DFT-r2SCAN run on tetragonal NaBH4(001) surface (space group P42/nmc, No. 137), 11.6 Å film (remark: doubtful: it includes the strain energy of another functional's geometry) finished: surface formation energy = 0.2 J/m2
PET-OMAD-S (machine-learned potential) run on Ag2CuIn (space group P3m1, No. 156) finished: enthalpy of formation = 0.1 eV/atom